Simulation summary

compound & symmetry & method & result \\
\hline
B2GeSnV4 & P-6m2, No. 187 & r2SCAN & theoretical density 6.627 g cm⁻³; ⟨d_NN⟩ 2.254 Å; cell parameter a 3.098 Å; unit-cell parameter c 12.56 Å; average V-site bond length (3 nearest neighbors) 2.105 Å \\
CoCuNi & P4mm, No. 99 & SevenNet-0 (machine-learned potential) & formation enthalpy 0.11 eV atom⁻¹ \\